At the optB88-vdW//rev-vdW-DF2 level, the reaction cyclo[CCHCHCHCHCH]* → cyclo[CCCHCHCHCH]* + H* on Al-terminated Al3Ti(110) (remark: the same calculation in rev-vdW-DF2 missed its lab check) shows an energy barrier for the surface reaction from the adsorbed initial state of 0.90 eV. According to r2SCAN, an O vacancy with added NH near the interface of amorphous Al2O3 on amorphous InGaZnO4 (0.7 Å into the amorphous InGaZnO4 from interface 2) (remark: one site in one model; not checked against measurements) has a BE relative to a free NH radical (positive = bound), charge state +1 initial and final of 4.89 eV and a BE relative to a free NH radical (positive = bound), charge state 0 initial and final of 5.89 eV. At the HSE06 ΔSCF on r²SCAN geometries level, an In atom (neighbours O at 2.09, 2.14, 2.14, 2.24, 2.30 and 2.41 Å; nearest metal Ga at 3.12 Å) in non-crystalline In–Ga–Zn oxide with [In]:[Ga]:[Zn] = 2:3:1 (defect-free, quenched sample 2) (remark: not checked against measurements; a learned potential made the glass) shows an In 3d core-level binding energy shift relative to the In average in the defect-free film of -0.07 eV. According to HSE06 ΔSCF on r²SCAN geometries, a hydroxyl's O at an O vacancy holding two H (charge +2) in non-crystalline In–Ga–Zn oxide with [In]:[Ga]:[Zn] = 4:2:3 (remark: a learned potential made the glass) has a 1σ width of the O 1s core-level shift (CLS) distribution for 6 sites of 0.33 eV. At the r²SCAN+rVV10 level, wurtzite AlN doped with Hf (6.25% of cation sites), charge-compensated by cation vacancies (2.08% of cation sites) (stress-free, one quasi-random Al44Hf3N48 cell, single domain) shows an electronic (clamped-ion) part of the piezoelectric coefficient e33 of -0.45 C/m2, an e33^int of 2.16 C/m2 and a clamped-ion elastic stiffness C33 of 455 GPa. At the LAK on r²SCAN geometries level, an O atom (bonded to 1 In, 1 Ga and 1 Zn; to 2 In and 1 Zn without the defect; 3.98 Å from the defect) at an O vacancy (charge 0; the missing O was bonded to 2 In and 1 Ga; nearest metals In at 2.0 Å, In at 2.4 Å, Ga at 2.6 Å, Zn at 3.1 Å and In at 3.8 Å) in non-crystalline In–Ga–Zn oxide with [In]:[Ga]:[Zn] = 1:1:2 (remark: such values missed their lab check; a learned potential made the glass) shows a ¹⁷O quadrupolar coupling constant C_Q of 4.29 MHz. According to r²SCAN+rVV10, TaCl5 adsorbed on the clean anatase TiO2(101) surface (coverage 0.86 per nm², intact) (remark: not checked against measurements) has a ΔE_ads (negative means binding) of -2.13 eV. At the HSE06-D3(BJ)//r²SCAN+rVV10 level, the reaction AsH3(g) → AsH2* + H* (dissociative adsorption) at the two atoms of one dimer (bare Ge and bare Ge) on clean Si(001)-2×1, with its top layer of Ge (2.36 nm² cell) (remark: not checked against measurements) shows an adsorption energy before reaction, E(adsorbed) − E(separated) of -1.03 eV and a ΔE_rxn from the separated reactants to the product of -1.90 eV. At the harmonic transition-state theory on optB88-vdW//rev-vdW-DF2 level, the splitting of adsorbed CHNH2 into adsorbed CNH2 and one hydrogen adatom on the silicon-terminated (210) face of HfSi (axis lengths b < c < a) (remark: the same calculation in rev-vdW-DF2 missed its lab check on barriers) shows a log₁₀ of the forward rate constant kf (s⁻¹) at 200 °C of 2.4, a log₁₀ of the forward rate constant kf (s⁻¹) at 300 °C of 4.3, a log₁₀ of the forward rate constant kf (s⁻¹) at 400 °C of 5.6 and a log10 kb (s⁻¹ per site, unit coverages) at 300 °C of 7.3. At the RPBE + transition-state theory with a kT/h prefactor level, dangling bond on a silicon atom with two Si and one O nearest neighbors, in the vicinity of the interface of the Si(001)/SiO2/HfO2 stack (0.6 Å into the Si from interface 1, the upper (001) face of Si against SiO2, total charge 0, reaction: Si-F + H2O → Si-OH + HF) (remark: one path at one site in one model; not checked against measurements) shows a log10(kf/s⁻¹) with zero-point energy correction at 125 °C of 0.4, a log10(kf/s⁻¹) with zero-point energy correction at 400 °C of 5.7, a log10 of the reverse-reaction rate per second with zero-point vibrational energy correction, 125 °C of -23.4 and a log10 of the reverse-reaction rate per second with zero-point vibrational energy correction, 400 °C of -8.4. At the RPBE//r²SCAN+rVV10 level, the reaction N-H* + N-SiH2(NEt2)* → (N)2SiH2* + HNEt2 (later ligand exchange; following N-H* + SiH2(NEt2)2 → N-SiH2(NEt2)* + HNEt2; the grafted Si is bonded to one NH of the surface) on β-Si3N4(0001) with 6.0 NH2 and 6.0 NH per nm² (1.50 nm² cell) (remark: r2SCAN+rVV10 missed its lab check on barriers) shows an activation energy Ea of 2.34 eV and a reverse barrier from the adsorbed products of 1.94 eV. According to ωB97M-V//ωB97X-D3(BJ), the process C2H3Cl(g) + e⁻ → CH2CCl(g) + H⁺(g) + 2e⁻ (parent molecule: chloroethylene) has a thermochemical threshold Eth(0 K) of 18.09 eV. According to harmonic transition-state theory on RPBE//rev-vdW-DF2, C2H5* → C2H4* + H* on the Sc/Si-terminated ScSi(010) surface (lattice constants c < a < b) has a log₁₀ of the forward rate constant kf (s⁻¹) at 200 °C of 6.0, a log₁₀ of the forward rate constant kf (s⁻¹) at 300 °C of 7.3, a log₁₀ of the forward rate constant kf (s⁻¹) at 400 °C of 8.2 and a log10 kb (s⁻¹ per site, unit coverages) at 300 °C of 9.4. At the PBE0-D3(BJ)//ωB97X-D3(BJ) level, the gas-phase dissociative electron attachment e⁻ + Ti(NEt2)2 → Ti(NEt2) + NEt2⁻ (remark: not checked against measurements; a ground state's spin is unsure) shows a thermochemical threshold Eth(0 K) of 2.84 eV. According to transition-state theory on r²SCAN+rVV10, the reaction C4H10O3P* + H2 → BuPO3H2 + H* at a full inhibitor layer of butylphosphonic acid (bound by BuPO3H2 + OH* → PC4H10O3* + H2O; 4.5 per nm²) on m-ZrO2(-111) hydroxylated with 4.5 bridging OH nm⁻² (1.33 nm² cell, gas at 10 Pa) (remark: this method missed its lab check on layers' densities and losses; an unconfirmed saddle; other bonds change too; the reference surface relaxed to a lower form; the saddle may be that of another motion; with estimated vibrations) has a log10(r_net / s⁻¹) per site at 150 °C, competing reactions neglected of -31.1, a log10(r_net / s⁻¹) per site at 250 °C, competing reactions neglected of -24.4, a log10(r_net / s⁻¹) per site at 350 °C, competing reactions neglected of -20.0 and a log10(r_net / s⁻¹) per site at 450 °C, competing reactions neglected of -16.8. At the r2SCAN level, Au at the coincidence interface of Cu(111) with bcc Ta(110) (one solute atom per 0.78 nm², matched at 14:10 surface cells, rotated by 10.2°, Ta strained by 3.1% and -2.7%) (remark: not checked against measurements; an idealized interface, with no sites tried inside the Ta; the conductor would break within itself first) shows an E_seg^FS, solute from a bulk substitutional site in Cu to the Cu fracture surface (negative = binding) of -0.63 eV. According to ωB97M-V/SMD//B3LYP-D4, the intermediate in the aqueous cleavage of the B-O bond of [BF2(OH)-OH]⁻ by HF (3 further explicit waters, etchant at 1 mol/L, dissociative path; at this point: with the bond broken and nothing in its place) has a Wiberg bond index of the B–O bond to the leaving group of 0.11, a net atomic charge of the boron centre from intrinsic atomic orbitals of 1.10 e and a net atomic charge of the leaving O from IAO population analysis of -0.75 e. At the BEEF-vdW on rescaled rev-vdW-DF2 geometries level, a single N dopant replacing a host atom 1.5 Å under the W(100) surface (N relaxes off the site) (remark: the same calculation in rev-vdW-DF2 missed its lab check on pure metals; metastable, as a structure with a displaced host atom lies over 1 eV lower) shows a ΔE_sub (N from NH3(g) − 3/2 H2(g), W to W(s)) of 0.55 eV and a segregation energy E_seg with respect to the same type of site at a depth of 4.6 Å (negative if this site is favoured) of -2.68 eV. According to transition-state theory on r²SCAN+rVV10, the reaction P=O + H2O → P(OH)-OH of one molecule with one P=O bond in BPSG with an atomic ratio B:P:Si = 3:2:14 (modeled as Si28B6P4O75) (at one 1.45 Å bond picked as typical, with the attacked P bonded to O at 1.45, O at 1.57, O at 1.57 and O at 1.58 Å, and the double bond's O to P at 1.45 Å, the 2nd of 2 such) (remark: not checked against measurements; the glass is a bond-switching model; may be several orders of magnitude too high; no tunnelling or back reaction) has a base-10 logarithm of the unimolecular rate constant in s⁻¹ for reaction of the pre-reactive complex at 25 °C of -15.1 and a log10 per-bond rate (s⁻¹, equilibrated with 1 bar of gas, 25 °C) of -15.1. According to r2SCAN, an O atom (bonded to 1 Ga and 2 Zn; to 1 Ga and 3 Zn without the defect; 3.75 Å from the defect) at an O vacancy holding two H (charge 0; as two H on metals; the missing O was bonded to 1 Ga and 3 Zn; nearest metals Zn at 2.0 Å, Zn at 2.1 Å, Ga at 2.6 Å, Zn at 2.8 Å and Zn at 3.3 Å) in non-crystalline In–Ga–Zn oxide with [In]:[Ga]:[Zn] = 1:3:6 (remark: such values missed their lab check; a learned potential made the glass) has a ¹⁷O quadrupolar coupling constant C_Q of 4.99 MHz and an EFG tensor asymmetry of 0.25. According to PBEsol, antipolar o-HfO2 (Pbca) with Ce substituted at 6.25% of the cation sites (stress-free, one quasi-random Hf30Ce2O64 cell) (remark: not checked against measurements) has a total energy difference with respect to the polar Pca2_1 polymorph of -12.1 meV per formula unit. At the r2SCAN level, an In atom (neighbours O at 2.06, 2.12, 2.13, 2.19 and 2.24 Å; nearest metal In at 3.23 Å; 2.27 Å from the defect) at an O vacancy (charge +2; the missing O was bonded to 3 In and 1 Zn; nearest metals Zn at 2.3 Å, In at 2.3 Å, In at 2.4 Å, In at 2.7 Å and Zn at 3.1 Å) in non-crystalline In–Ga–Zn oxide with [In]:[Ga]:[Zn] = 10:1:1 (remark: not checked against measurements; a learned potential made the glass; without the cell's charged background, about 0.2 eV higher per unit of positive charge; with the core hole its sign may differ) shows an initial-state In 1s core-level shift (CLS) from the mean In binding energy in the defect-free film of 0.58 eV and an initial-state In 1s core-level binding energy shift relative to the same atom in the defect-free structure of 0.69 eV. According to HSE06, an O vacancy in a stack of amorphous HfO2 sandwiched between W(110) electrodes, with an excess of 6.2 O per nm² (9.6 Å from the electrode's outer plane at interface 1, in the amorphous HfO2, at a site bonded to 3 Hf, 8.8×10¹³ per cm²) (remark: one site in one model; only metastable here; not checked against measurements) has a defect formation energy for electrons exchanged with the electrode Fermi level, with respect to O2 molecules of 6.53 eV, an energy change on transferring O from this site to an interstitial site within the gate metal (negative if favorable) of 7.11 eV and a ΔE for O transfer from this site to the nearest interface (negative = exothermic) of 2.78 eV. At the ωB97M(2)//PBE0-D3(BJ) level, the gas-phase reaction Ru(Me-amd)3 + H2O → Ru(OH)(Me-amd)2 + HMe-amd (Me-amd: N,N'-dimethylacetamidinato) (remark: not checked against measurements) shows an enthalpy change of the reaction at 298 K of 110.3 kJ/mol.